Simulation summary

[RPBE ΔSCF on r2SCAN+rVV10 geometries] pristine Ru(0001), surface Ru atom (bonded to 9 Ru, and to Hf of the adsorbate; level with the adsorbate-free surface's top heavy atom) beside reacted HfCp2Me2 (split into C11H13Hf (on Ru) and CH3 (on Ru)), coverage 0.99 per nm² (remark: its lab check passed, but had no case like this; other products may be lower): Ru 3d5/2 core-level binding energy relative to EF (calibrated against one experimental peak) = 279.53 eV, ΔEB(Ru 3d5/2) relative to the substrate line = -0.47 eV